Simulation summary

PBEsol ΔSCF on r2SCAN+rVV10 geometries run on half-monolayer (2×1) phase of O in triply coordinated sites on Mo(110), surface O atom (bonded to 3 Mo, and to Si of the adsorbate; 0.3 Å above the adsorbate-free surface's top heavy atom) beside reacted SiF4 (split into F3Si (on O) and F (on Mo)), coverage 0.89 per nm² (remark: its lab check passed, but had no case like this; other products may be lower) finished: binding energy E_b of the oxygen 1s level with respect to the Fermi energy after calibration to one experimental line = 532.19 eV
r2SCAN ΔSCF on r2SCAN+rVV10 geometries run on amorphous InGaZnO4 with 6.9 OH per nm², surface O atom (bonded to In, and to Ta of the adsorbate; accepting an H bond from O; 0.1 Å above the adsorbate-free surface's top heavy atom) beside intact adsorbed TaCl5, coverage 0.86 per nm² (remark: its lab check passed, but had no case like this; one small patch, and a learned potential made the glass; the surface is metastable, as it has a lower form; at best metastable, as a reacted form is lower; a bond of the surface opens) finished: O 1s BE (vs. E_vac of the adsorbate-free surface, one-point calibration to experiment) = 535.19 eV, oxygen 1s core-electron binding energy shift (ΔCEBE) from the same level in the substrate = 0.64 eV, O 1s BE shift from the substrate line (initial-state part only) = 0.55 eV, relaxation contribution to the O 1s chemical shift with respect to the substrate peak = 0.09 eV
PBEsol ΔSCF on r2SCAN+rVV10 geometries run on β-Si3N4(0001) with 6.0 NH2 and 6.0 NH per nm², O atom (bonded to N and Si of the surface) of reacted atomic O (turned into H2NO (with NH2 from the slab, on Si)), coverage 0.67 per nm² (remark: its lab check passed, but had no case like this; other products may be lower) finished: O 1s BE (vs. E_vac of the adsorbate-free surface, one-point calibration to experiment) = 536.45 eV
r2SCAN ΔSCF on r2SCAN+rVV10 geometries run on hydroxylated α-quartz SiO2(0001) (9.7 geminal OH/nm²), surface O atom (bonded to H and Si, and to Ga of the adsorbate; donating an H bond to O; 0.2 Å below the adsorbate-free surface's top heavy atom) beside intact adsorbed GaMe3, coverage 0.70 per nm² (remark: its lab check passed, but had no case like this) finished: O 1s BE (vs. E_vac of the adsorbate-free surface, one-point calibration to experiment) = 538.32 eV, oxygen 1s core-electron binding energy shift (ΔCEBE) from the same level in the substrate = 0.32 eV, O 1s BE shift from the substrate line (initial-state part only) = 0.27 eV, relaxation contribution to the O 1s chemical shift with respect to the substrate peak = 0.05 eV
r2SCAN ΔSCF on r2SCAN+rVV10 geometries run on Ru(0001)-(2×2) with 0.25 ML of O in hcp sites, O atom (bonded to C, and to Ru of the surface; one of 3 alike) of intact adsorbed tricarbonyl(2,3-dimethylbutadiene)ruthenium, coverage 0.99 per nm² (remark: its lab check passed, but had no case like this; at best metastable, as a reacted form is lower) finished: binding energy E_b of the oxygen 1s level with respect to the Fermi energy after calibration to one experimental line = 531.11 eV
HSE06 ΔSCF on r2SCAN+rVV10 geometries run on MgO(100) (clean surface), surface O atom (bonded to 4 Mg, and to Zr of the adsorbate; 0.5 Å above the adsorbate-free surface's top heavy atom) beside intact adsorbed ZrCl4, coverage 0.71 per nm² (remark: its lab check passed, but had no case like this; a bond of the surface opens) finished: O 1s BE (vs. E_vac of the adsorbate-free surface, one-point calibration to experiment) = 535.60 eV, oxygen 1s core-electron binding energy shift (ΔCEBE) from the same level in the substrate = 1.91 eV
r2SCAN ΔSCF on r2SCAN+rVV10 geometries run on a-HfO2 with OH coverage of 6.7 nm⁻², surface O atom (bonded to H and Hf, and to Mg of the adsorbate; 1.2 Å below the adsorbate-free surface's top heavy atom; one of 2 alike) beside intact adsorbed MgCp2, coverage 0.84 per nm² (remark: its lab check passed, but had no case like this; one small patch, and a learned potential made the glass; partly dissociated, with a bond stretched by over 18%) finished: O 1s BE (vs. E_vac of the adsorbate-free surface, one-point calibration to experiment) = 535.51 eV, oxygen 1s core-electron binding energy shift (ΔCEBE) from the same level in the substrate = 1.16 eV, O 1s BE shift from the substrate line (initial-state part only) = 0.24 eV, relaxation contribution to the O 1s chemical shift with respect to the substrate peak = 0.92 eV
PBEsol ΔSCF on r2SCAN+rVV10 geometries run on (2×1)-reconstructed Si0.5Ge0.5(100) with each dimer atom capped by a single H, O atom (in C5H3F6O2; bonded to C, and to Si of the surface; accepting an H bond from O) of reacted hexafluoroacetylacetone (enol) (turned into C5H3F6O2 (with H from the slab, on Si)), coverage 0.82 per nm² (remark: its lab check passed, but had no case like this; one random arrangement of the alloy; other products may be lower) finished: O 1s BE (vs. E_vac of the adsorbate-free surface, one-point calibration to experiment) = 537.05 eV
PBEsol ΔSCF on r2SCAN+rVV10 geometries run on hydroxylated wurtzite ZnO(0001), with 5.6 bridging OH per nm², surface O atom (bonded to H and 2 Zn; accepting an H bond from O, donating an H bond to O; 0.2 Å above the adsorbate-free surface's top heavy atom; one of 2 alike) beside intact adsorbed EtOH, coverage 0.92 per nm² (remark: the slab has an unscreened polarization field; the slab's own field lowers the top's lines by roughly 0.2 eV against the substrate's; at best metastable, as a reacted form is lower; a bond of the surface opens) finished: O 1s BE (vs. E_vac of the adsorbate-free surface, one-point calibration to experiment) = 534.06 eV, oxygen 1s core-electron binding energy shift (ΔCEBE) from the same level in the substrate = 0.54 eV
RPBE ΔSCF on r2SCAN+rVV10 geometries run on adsorbate-free Rh (111) facet, O atom (bonded to H and C) of intact adsorbed HCOOH, coverage 1.01 per nm² (remark: at best metastable, as a reacted form is lower) finished: binding energy E_b of the oxygen 1s level with respect to the Fermi energy after calibration to one experimental line = 533.14 eV
HSE06 ΔSCF on r2SCAN+rVV10 geometries run on hydroxylated monoclinic ZrO2(-111), with 4.5 bridging OH per nm², surface O atom (bonded to 2 H and Zr; donating an H bond to N; 0.7 Å above the adsorbate-free surface's top heavy atom) beside reacted benzotriazole (split into C6H4N3 (on Zr) and H (on O)), coverage 0.75 per nm² (remark: its lab check passed, but had no case like this; other products may be lower) finished: O 1s BE (vs. E_vac of the adsorbate-free surface, one-point calibration to experiment) = 537.54 eV, oxygen 1s core-electron binding energy shift (ΔCEBE) from the same level in the substrate = 2.91 eV
LAK ΔSCF on r2SCAN geometries run on TiN(001)–amorphous HfO2–TiN(001) junction, O atom (bonded to 1 Al at 1.84 Å and 2 Hf at 2.01 to 2.15 Å; bonded to the added Al; 4.4 Å into the amorphous HfO2 from the electrode's outer plane) at Al on N's site (2.6 Å into the amorphous HfO2 from the electrode's outer plane) in a stack (remark: atoms' shifts narrowly missed their lab check; one small model of the interface; the stack has a lower, rebuilt form; includes a wider rearrangement of the stack; atoms move off their sites; the oxide's binding energies are probably too high) finished: binding energy of the oxygen 1s core level from the Fermi energy, calibrated using one experimental line = 532.02 eV
r2SCAN ΔSCF on r2SCAN+rVV10 geometries run on bare amorphous Al2O3, surface O atom (bonded to 2 Al; 3.7 Å below the adsorbate-free surface's top heavy atom) beside reacted HF (split into F (on Al) and H (on O)), coverage 0.90 per nm² (remark: its lab check passed, but had no case like this; one small patch, and a learned potential made the glass; other products may be lower) finished: O 1s BE (vs. E_vac of the adsorbate-free surface, one-point calibration to experiment) = 535.56 eV, oxygen 1s core-electron binding energy shift (ΔCEBE) from the same level in the substrate = -1.31 eV, O 1s BE shift from the substrate line (initial-state part only) = -1.26 eV, relaxation contribution to the O 1s chemical shift with respect to the substrate peak = -0.05 eV
LAK ΔSCF on r2SCAN geometries run on amorphous SiO2 between Pt(111) electrodes, O atom (bonded to 1 Si at 1.62 Å and 2 Pt at 2.15 to 2.23 Å; 1.7 Å into the amorphous SiO2 from the electrode's outer plane) in a stack (remark: atoms' shifts narrowly missed their lab check; one small model of the interface; the stack has a lower, rebuilt form; the oxide's binding energies are probably too high) finished: binding energy of the oxygen 1s core level from the Fermi energy, calibrated using one experimental line = 529.82 eV
PBEsol ΔSCF on r2SCAN+rVV10 geometries run on hydroxyl-terminated hexagonal La2O3(0001) with a surface OH density of 10.0 nm⁻², surface O atom (bonded to 3 La, and to Mo of the adsorbate; 0.7 Å below the adsorbate-free surface's top heavy atom) beside the adsorbed product of the step O-H* + MoO2Cl2 → O-MoO2Cl* + HCl, coverage 0.83 per nm² (remark: its lab check passed, but had no case like this; one of several forms of this termination; the surface is metastable, as it has a lower form; the product may have lower forms; a little less sure, as it converged slowly) finished: O 1s BE (vs. E_vac of the adsorbate-free surface, one-point calibration to experiment) = 534.21 eV
PBEsol ΔSCF on r2SCAN geometries run on orthorhombic Hf0.5Zr0.5O2 between TiN(111) electrodes, O atom (bonded to 3 Ti at 2.18 to 2.25 Å and 2 Zr at 2.26 to 2.27 Å; 1.3 Å outside the electrode's outer plane that the polarization points towards) in a stack (remark: atoms' shifts narrowly missed their lab check; one small model of the interface; the stack's own moments are left out; the oxide's binding energies are probably too high) finished: binding energy of the oxygen 1s core level from the Fermi energy, calibrated using one experimental line = 531.54 eV
r2SCAN ΔSCF on r2SCAN+rVV10 geometries run on bare Ge(100) slab with p(2×2) dimer buckling, O atom (bonded to 2 Ge of the surface) of reacted N2O (split into N2 (with no bond to the surface) and O (on Ge)), coverage 0.78 per nm² (remark: other products may be lower) finished: O 1s BE (vs. E_vac of the adsorbate-free surface, one-point calibration to experiment) = 534.76 eV
PBEsol ΔSCF on HSE06 geometries run on nitrided SiO2/Si(001), mean line of the regular O atoms inside the amorphous SiO2 in a stack (remark: one small model of the interface) finished: O 1s core-electron binding energy (CEBE) from the Si VBM, anchored to one measured line = 532.69 eV
PBEsol ΔSCF on r2SCAN+rVV10 geometries run on O-terminated TiN(111) (1 ML of O on the sites of the next N layer, with H on one third of the O atoms), surface O atom (bonded to 3 Ti; accepting an H bond from N; 0.1 Å below the adsorbate-free surface's top heavy atom) beside reacted N2H4 (turned into H5N2 (with H from the slab, with no bond to the surface)), coverage 1.08 per nm² (remark: its lab check passed, but had no case like this; an idealized termination; other products may be lower) finished: binding energy E_b of the oxygen 1s level with respect to the Fermi energy after calibration to one experimental line = 530.44 eV
LAK ΔSCF on r2SCAN geometries run on amorphous Al2O3 film with W(110) top and bottom electrodes and 6.2 × 10¹⁴ cm⁻² of extra oxygen, O atom (bonded to 2 Al at 1.79 to 1.93 Å and 2 W at 2.25 to 2.27 Å; 1.9 Å into the amorphous Al2O3 from the electrode's outer plane) in a stack (remark: atoms' shifts narrowly missed their lab check; one small model of the interface; the stack has a lower, rebuilt form; the oxide's binding energies are probably too high) finished: binding energy of the oxygen 1s core level from the Fermi energy, calibrated using one experimental line = 531.10 eV
PBEsol ΔSCF on r2SCAN+rVV10 geometries run on bare Si(100), with buckled dimers (p(2×2)), O atom (bonded to C, and to Si of the surface) of intact adsorbed acetone, coverage 0.85 per nm² finished: O 1s BE (vs. E_vac of the adsorbate-free surface, one-point calibration to experiment) = 536.02 eV